First-principles data

formula; symmetry; case; functional; remark; result
MgZn2O3; Cm, no. 8; (001) biaxial strain, ε = -1%; PET-OMat-S (machine-learned potential); -; "E_strain 1.538 meV per atom; mean in-plane stress (negative in compression) -1.986 GPa"
LiNbS3; R-3, no. 148; +1.5% strain along the [1-100] axis, no transverse cell relaxation; DFT-PBEsol; -; "E_strain 0.986 meV per atom; tension-positive uniaxial stress 1.268 GPa"
GeSi4C5; I-4m2, no. 119; [110] axis strained uniaxially by +2.4%; DFT-PBEsol; -; "E_strain 6.013 meV per atom; tension-positive uniaxial stress 7.699 GPa"
Li6O2ClBr; P4/mmm, no. 123; (001) biaxial strain, ε = +1%; DFT (r2SCAN); -; "E_strain 0.786 meV per atom; mean in-plane stress (negative in compression) 1.041 GPa"
GaSb-I; -; [111] axis strained uniaxially by -1.5%; PET-OMAD-S (machine-learned potential); -; "E_strain 1.719 meV per atom; tension-positive uniaxial stress -1.274 GPa"
Pt2Al9; P21/c, no. 14; +2.25% equibiaxial strain in (001), other strain components zero; DFT-PBEsol; doubtful; E_strain 14.62 meV per atom
Co3NiSi8; C2/m; +0.5% biaxial strain in the (001) plane; GFN1-xTB (tight binding); -; "E_strain 0.353 meV per atom; mean in-plane stress (negative in compression) 0.784 GPa"
high quartz (SiO2); -; [0001] axis strained uniaxially by -0.5%; CHGNet 0.3.0 (machine-learned potential); -; "E_strain 0.091 meV per atom; tension-positive uniaxial stress -0.402 GPa"